crystal; symmetry; system; theory; displacement d_max of the most displaced host atom [angstrom]
PtTe2 (platinum ditelluride); Pa-3, cubic; neutral Te self-interstitial, 24-atom supercell; DFT-r2SCAN; 2.155